Calculations on monoclinic ordered YSc$_{0.5}$In$_{1.5}$N$_{3}$ (C2, monoclinic) with PET-MAD-S 1.6 (machine-learned potential) yield an energy of formation of -1.00 eV/atom. With PET-OMat-S (machine-learned potential), we obtain for hexagonal HfRuP (P$\bar{6}$2m, hexagonal) an energy of formation of -1.07 eV/atom. With DFT-PBE, we obtain for monoclinic ordered Hf$_{1.5}$Ti$_{1.5}$N$_{2}$O$_{3}$ (Cm, monoclinic) (remark: doubtful: it includes the strain energy of another functional's geometry) an energy of formation of -2.64 eV/atom. With RPBE, we obtain for hexagonal La$_{2}$BiInO$_{6}$ (P$\bar{6}$m2, hexagonal) an energy of formation of -2.30 eV/atom.